Simulation summary

Within DFT-r2SCAN, Ag3AlSr2 in Cm, no. 8 is found to have a nearest neighbours (Ag–Al) of 2.71 Å and a nearest neighbours (Sr–Ag) of 3.24 Å. Within DFT-r2SCAN, Al4Ca2Pd3Si in P-4m2, no. 115 is found to have a nearest neighbours (Pd–Al) of 2.51 Å, a nearest neighbours (Al–Si) of 2.54 Å and a nearest neighbours (Ca–Al) of 3.19 Å. Cs3NpS4 in Cmmm, no. 65 was studied in r²SCAN+rVV10, where its nearest neighbours (Np–S) equals 2.48 Å and its nearest neighbours (Cs–S) equals 3.32 Å. MnV5 in C2/m, no. 12 was studied in DFT-r2SCAN, where its nearest neighbours (V–Mn) equals 2.47 Å and its nearest neighbours (V–V) equals 2.51 Å. Within r²SCAN+rVV10, C8H24Cl2CuN4O8 in P-1, no. 2 is found to have a nearest neighbours (N–H) of 1.02 Å, a nearest neighbours (H–C) of 1.09 Å, a nearest neighbours (O–Cl) of 1.44 Å, a nearest neighbours (N–C) of 1.48 Å and a nearest neighbours (N–Cu) of 1.97 Å. Within r²SCAN+rVV10, phthalimide potassium salt in P2_1/c, no. 14 is found to have a nearest neighbours (C–H) of 1.08 Å, a nearest neighbours (C–O) of 1.24 Å, a nearest neighbours (C–N) of 1.37 Å, a nearest neighbours (C–C) of 1.38 Å and a nearest neighbours (K–O) of 2.66 Å. La8CoAg2 in C2/m was studied in DFT-r2SCAN, where its nearest neighbours (La–Co) equals 2.69 Å and its nearest neighbours (La–Ag) equals 3.09 Å. IrNi4Pt5 in P4/mmm, no. 123 was studied in DFT-r2SCAN, where its nearest neighbours (Ni–Pt) equals 2.62 Å and its nearest neighbours (Ir–Ir) equals 2.72 Å. InMnSe5Sn2 in Cmc2_1, no. 36 was studied in r²SCAN+rVV10, where its nearest neighbours (In–Se) equals 2.56 Å, its nearest neighbours (Mn–Se) equals 2.57 Å and its nearest neighbours (Sn–Se) equals 2.72 Å. Within r²SCAN+U, F9MgNi2Tl3 in P-3m1, no. 164 is found to have a nearest neighbours (Mg–F) of 2.03 Å, a nearest neighbours (Ni–F) of 2.05 Å and a nearest neighbours (Tl–F) of 2.87 Å. Within DFT-r2SCAN, AlAs2Nb5 in I4/mcm, no. 140 is found to have a nearest neighbours (Al–Al) of 2.59 Å, a nearest neighbours (Nb–Nb) of 2.59 Å and a nearest neighbours (Nb–As) of 2.68 Å. Within r²SCAN+rVV10, Nb3Te5 in P1 is found to have a nearest neighbours (Nb–Te) of 2.70 Å. ScZrCu2 in P4/mmm was studied in DFT-r2SCAN, where its nearest neighbours (Sc–Cu) equals 2.80 Å and its nearest neighbours (Zr–Cu) equals 2.83 Å. BLaNiRh2 in P4/mmm, no. 123 was studied in DFT-r2SCAN, where its nearest neighbours (Ni–B) equals 2.04 Å, its nearest neighbours (Rh–B) equals 2.13 Å and its nearest neighbours (La–Rh) equals 2.95 Å. C6H8CaN2O8S2 in P-1, no. 2 was studied in r²SCAN+rVV10, where its nearest neighbours (O–H) equals 0.97 Å, its nearest neighbours (C–O) equals 1.25 Å, its nearest neighbours (C–N) equals 1.31 Å, its nearest neighbours (C–S) equals 1.72 Å and its nearest neighbours (Ca–O) equals 2.32 Å. MgO6PtRa2 in Fm-3m, no. 225 was studied in DFT-r2SCAN, where its nearest neighbours (Pt–O) equals 1.97 Å, its nearest neighbours (Mg–O) equals 2.13 Å and its nearest neighbours (Ra–O) equals 2.90 Å.